First-principles data

Compound; Space group; System; Functional; Remark; Result; experimental value
Al2GaLuO6; #12; -; SevenNet-0+D3(BJ) (machine-learned potential); -; "VRH shear modulus G 76.31 GPa; E_Hill 196.1 GPa; isotropic Poisson ratio (VRH) 0.285; polycrystalline longitudinal elastic wave velocity vl 6.654 km/s; polycrystalline transverse sound velocity 3.650 km/s; Debye temperature from elastic constants 537.7 K"; -
O1-nickel(IV) oxide; -; -; GW (G0W0 from PBE); -; computed band gap 1.50 eV; -
perovskite CrInO3; -; -; DFT-PBE; "not the ground state; doubtful: it includes the strain energy of another functional's geometry"; heat of formation -1.71 eV atom⁻¹; -
NiAs-type cobalt monoarsenide; -; -; DFT-PBEsol; -; "near-Fermi-level density of states (DOS, window half-width ≈ 0.2 eV) 0.629 states/eV per atom; Fermi-surface average of vF 4.831 10⁵ m/s"; -
Fe3Li2O8Te; #186; under biaxial strain of +4.5% in the (0001) plane, other dimensions fixed; MACE-MPA-0 (machine-learned potential); -; "E_strained − E_unstrained 35.08 meV/atom; average in-plane stress (tensile positive) 10.40 GPa"; -
niobium(IV) oxide; #141; -; DFT-PBEsol; -; heat of formation -2.65 eV atom⁻¹; NbO2 (I41/a): formation enthalpy = -2.742 eV/atom (298 K)
ZnCl2; -; sheet, -1% biaxial strain in its plane; r²SCAN+D3(BJ); -; electron affinity χ 2.75 eV; -
Sc3AlN4; Pmmm; -; MACE-MPA-0 (machine-learned potential); -; heat of formation -1.70 eV atom⁻¹; -
MoO6W; #225; -; PBEsol+U; -; volume per atom 13.7 Å³/atom; -
cubic barium metastannate; #221; +0.5% [111] uniaxial strain; DFT-PBEsol; without LO-TO splitting; highest Γ-point phonon frequency 609 cm-1; BaSnO3 (cubic perovskite, Pm-3m): highest zone-centre phonon = 723 cm⁻¹ (single crystal, LO3 mode, flux-grown, far-IR spectroscopy)
Ba2ScTaO6; Pmm2; -1% biaxial strain in the (010) plane; DFT-PBEsol; -; "a 4.043 angstrom; b-axis lattice constant 8.326 angstrom; unit-cell edge length c 4.050 angstrom; theoretical density 7.267 g/cc; ⟨dNN⟩ 2.153 angstrom; shortest center-to-vertex distance in the O coordination polyhedron 1.956 angstrom"; -
Bi4MgO12Zn; #6; under biaxial strain of +1.6% in the (001) plane, other dimensions fixed; DFT-PBEsol; -; "⟨dNN⟩ 2.097 angstrom; shortest center-to-vertex distance in the Bi coordination polyhedron 2.082 angstrom; longest Bi–X distance (X = first-shell neighbor) 2.200 angstrom"; -
CdBe3Te4; P-43m; -; DFT-PBEsol; -; K0 55 GPa; -
Zn2CrGe2; Imm2; -; DFT-PBEsol; -; net spin moment 0.37 Bohr magnetons per atom; -
orthorhombic tridymite (silicon(IV) oxide); #20; shear strain of +3.38% between the [001] and [010] directions; DFT-PBE; -; "E_strained − E_unstrained 1.919 meV/atom; shear component of the stress tensor 1.154 GPa"; -
SmCr2GaC; Cmcm; -; DFT-PBE; -; "a 3.710 angstrom; b-axis lattice constant 10.58 angstrom; unit-cell edge length c 7.644 angstrom"; -